First-principles data

r²SCAN predicts that Cu2MnI4 (space group Fmm2) has a total magnetic moment per atom of 0.00 μ_B/atom.